Calculated properties

Q: What does PBEsol ΔSCF on r2SCAN+rVV10 geometries give for a surface Pd atom (bonded to 2 H and 9 Pd, and to Si of the adsorbate; 0.2 Å above the adsorbate-free surface's top heavy atom) beside reacted SiH4 (split into SiH (on Pd) and 3 × H (on Pd)) on bare (111)-oriented palladium surface (adsorbed at a surface density of 0.95 × 10¹⁴ per cm²) (remark: its lab check passed, but had no case like this; other products may be lower)?
A: The Pd 3d5/2 core-level binding energy relative to E$_F$ (calibrated against one experimental peak) is 336.05 eV and the palladium 3d5/2 core-electron binding energy shift (ΔCEBE) from the same level in the substrate is 0.96 eV.